[optB88-vdW on rev-vdW-DF2 geometries] bare Pt(111), ordered monolayer of the thiol C10H5F17S (R-SH → RS* + ½ H2, R = 1H,1H,2H,2H-perfluorodecyl), 3 molecules per nm², 1 per cell (remark: this kind of calculation missed its lab check; such changes were mostly too negative; noisy by about 0.05 eV): work function change upon coating = -0.27 eV